B2Al2P3As [Amm2] was studied in r2SCAN meta-GGA, where its lattice constant a equals 3.541 Å, its b lattice parameter equals 7.035 Å, its unit-cell parameter c equals 10.53 Å, its D_calc equals 3.083 g/cc, its mean nearest-neighbour distance equals 2.132 Å and its mean separation ⟨d⟩ between arsenic and its 4 closest neighbors equals 2.246 Å.

Within GGA-PBE, C_N (next to 1 In, 4 Sc and 1 Y) in InN3ScY [Imm2] (6.67% C doping, -1% biaxial strain in the (100) plane) is found to have a lattice constant a of 3.311 Å, a b lattice parameter of 3.375 Å, a unit-cell parameter c of 14.03 Å, a mean distance between the dopant and its 6 nearest neighbours of 2.362 Å and a volumetric strain based on volume per atom of 0.468 %.

Within GGA-PBEsol, a thin (100)-oriented layer of titanium monosilicide (≈11-Å-thick layer) is found to have a lattice constant a of 3.787 Å, a b lattice parameter of 4.135 Å, a mean nearest-neighbour distance of 2.606 Å and a vertical distance between the top and bottom atoms of 9.072 Å.

Within r2SCAN meta-GGA, N_O in rutile-type tungsten dioxide (25% N-doped) is found to have a lattice constant a of 4.913 Å, a unit-cell parameter c of 2.785 Å, a mean distance between the dopant and its 3 nearest neighbours of 1.977 Å and a volumetric strain based on volume per atom of 0.970 %.

Al2Mo2NbRu2W [P-4m2] was studied in GGA-PBEsol, where its lattice constant a equals 4.370 Å and its unit-cell parameter c equals 6.199 Å.

Within r2SCAN meta-GGA, ScNbN2O [Cmmm] is found to have a lattice constant a of 5.490 Å, a b lattice parameter of 10.61 Å, a unit-cell parameter c of 5.613 Å, a D_calc of 3.695 g/cc, a mean nearest-neighbour distance of 1.950 Å and a mean separation ⟨d⟩ between niobium and its 5 closest neighbors of 2.009 Å.

CrNiTe2 [Imm2] was studied in GGA-PBE, where its lattice constant a equals 4.011 Å, its b lattice parameter equals 11.38 Å, its unit-cell parameter c equals 7.123 Å, its D_calc equals 7.478 g/cc, its mean nearest-neighbour distance equals 2.698 Å and its shortest interatomic contact equals 2.647 Å.

Within PBE+D3(BJ), NbWSSe3 [P3m1] is found to have a lattice constant a of 3.318 Å and a unit-cell parameter c of 12.46 Å.